Simulation summary

When Au_{Zn} in La4Ag3Zn [No. 123] (1 in 4) is calculated with DFT-PBEsol, the N(E) within ~0.4 eV of EF is 1.047 states/eV per atom.
When a thin film exposing the (110) face of InMnI3 (about 8 Å thick (on the ordered crystal's own axes)) is calculated with DFT (LDA) (remark: not the ground state), the ionization potential is 5.71 eV.
We ran DFT-r2SCAN on CdHgZn2Sn4Sb8 [No. 5] and found that its volume is 33.4 Å^3/atom.
When In substituting for Sn in Mg8SiSn3 [Pm-3m] (1 in 6) is calculated with r²SCAN+SOC, the substitution energy E_sub is 0.67 eV.
We ran DFT-PBEsol on a (101)-oriented Co2Fe surface [No. 140] (3.4 Å film) and found that its mean nearest-neighbour (NN) spacing is 2.252 Å, its extent of the slab's atomic coordinates along the surface normal is 2.407 Å and its shortest interatomic distance d_min is 2.247 Å.
When neutral O_{i} in CaPt3B [No. 187] (30-atom cell) is calculated with DFT (LDA), the N(E) within ~0.4 eV of EF is 0.285 states/eV per atom.
We ran DFT-PBEsol on TiVWMn [No. 216] and found that its N(E) within ~0.4 eV of EF is 1.076 states/eV per atom.
We ran DFT-PBEsol on Ni3RuCo4Si3Ge [No. 6] and found that its volume is 11.0 Å^3/atom.
We ran MACE-MPA-0 (machine-learned potential) on HfFe2Ge [No. 225] and found that its shear modulus (VRH average) is 93.96 GPa, its isotropic Young's modulus in the Voigt–Reuss–Hill (VRH) scheme is 244.2 GPa, its elastic stiffness c11 is 307.9 GPa, its elastic stiffness c12 is 150.7 GPa, its elastic stiffness c44 is 105.8 GPa and its Poisson's ratio from the Hill-averaged bulk and shear moduli is 0.300.
When neutral O_{i} in Cd6ZnTe7 [No. 160] (42-atom cell, from the pure elements) is calculated with DFT-r2SCAN, the formation energy E_f is -0.73 eV.
We ran HSEsol on W_{V} in a sheet of VPtSe4 (1 in 6) (remark: doubtful) and found that its computed widest band gap in the vicinity of the Fermi level is 0.989 eV and its computed electronic gap between occupied and empty levels is 0.989 eV.
We ran DFT-PBEsol on Zn2Ge2Sb3P [No. 5] and found that its enthalpy of formation is -0.01 eV per atom.
We ran HSE03 on the (100) surface of Ag2GaBO4 [I-4] (12.1 Å film) and found that its electron affinity χ is 3.98 eV.
When a 2D sheet of KSnFI2 [No. 11] (1 layer) is calculated with r²SCAN+rVV10, the ionization potential is 5.72 eV.
When the (101) surface of Ag2Cu3 [P4/mmm] (8.3 Å film) is calculated with DFT-r2SCAN (remark: doubtful), the N(E) within ~0.2 eV of EF is 0.317 states/eV per atom.
When the (001) surface of CsYbI3 [Pnma] (8.3 Å film) is calculated with HSEsol (remark: 4f levels left out), the computed bandgap is 4.72 eV.
We ran DFT-r2SCAN on Y_{In} in PdIn [No. 221] (1 in 16) and found that its N(E) within ~0.4 eV of EF is 0.329 states/eV per atom.
When Se_{S} (site 10 of 10) in Ta2W3S10 [No. 1] (1 in 20) is calculated with r²SCAN+D3(BJ), the a is 3.243 Å, the b lattice parameter is 6.380 Å, the lattice parameter c is 14.16 Å, the ⟨d⟩ from the doped site to its 3 NNs is 2.527 Å and the volume change per atom is 0.842 %.
We ran r²SCAN+D4 on a (110)-oriented MgCd4O5 surface [No. 139] (9.3 Å film) and found that its computed direct band gap is 0.852 eV.
We ran DFT-HSE06 on Bi_{Sb} in Zr6PtSb2 [No. 157] (1 in 12) and found that its substitution energy E_sub is 0.96 eV.
We ran DFT-PBEsol on a (110)-oriented Pt4NiAg surface [No. 123] (7.8 Å film) and found that its E_surf is 2.14 J m-2.
When Bi substituting for W in hP12-WB2 [P63/mmc] (6.25% Bi) is calculated with DFT-HSE06, the N(E) within ~0.4 eV of EF is 0.227 states/eV per atom.
We ran DFT-PBEsol on SrMgPdGe2 [No. 119] and found that its N(E) within ~0.2 eV of EF is 0.336 states/eV per atom, its shear modulus (VRH average) is 43.02 GPa, its isotropic Young's modulus in the Voigt–Reuss–Hill (VRH) scheme is 107.8 GPa, its elastic stiffness c11 is 121.2 GPa, its elastic stiffness c12 is 36.81 GPa and its elastic stiffness c13 is 51.04 GPa.
We ran r²SCAN+SOC on neutral H_{i} in BaRh2B2 [No. 139] (25-atom cell) and found that its N(E) within ~0.4 eV of EF is 0.282 states/eV per atom.
We ran DFT-r2SCAN on Cd5Zn5S8Se2 [No. 8] and found that its a is 28.94 Å, its b lattice parameter is 3.988 Å and its lattice parameter c is 8.033 Å.
When Cs3K2AuAs2 [No. 166] is calculated with N12 (remark: doubtful: it includes the strain energy of another functional's geometry), the enthalpy of formation is -0.25 eV per atom.
When neutral V_{Zr} (site 3 of 6) in Zr2CN [No. 156] (36-atom cell) is calculated with DFT-HSE06, the N(E) within ~0.4 eV of EF is 0.174 states/eV per atom.
When neutral V_{Cu} (next to 5 Ag and 7 Cu) in Ag3Cu4 [No. 1] (35-atom cell) is calculated with DFT-HSE06, the N(E) within ~0.4 eV of EF is 0.232 states/eV per atom.
When a (10-10)-oriented Ba2MgF6 surface [No. 164] (14.9 Å film) is calculated with SevenNet-0 (machine-learned potential), the E_surf is 0.59 J m-2.
When Sc8Sn3GeSe4 [R-3m] is calculated with r²SCAN-L (remark: doubtful: it includes the strain energy of another functional's geometry), the excess enthalpy over a mechanical mixture of R-3m Sc2GeSe and R-3m Sc2SnSe is -11.96 meV/atom.
When Ga_{Te} in SrTeO3 [No. 14] (1 in 8) is calculated with MACE-MPA-0 (machine-learned potential), the substitution energy E_sub is -0.29 eV.
When In_{Sn} (next to 3 Ge and 1 Sn) in Sn3Ge5Si4 [No. 8] (1 in 9) is calculated with rMS-RPBEl (remark: doubtful: it includes the strain energy of another functional's geometry), the substitution energy E_sub is 0.41 eV.